At the r²SCAN+rVV10 with independent particles and HSE06's gap level, GeAsSe (C2/m) (gap: HSE06, wavelength: 589, thickness: 500) shows an electronic permittivity by independent particles of 8.15.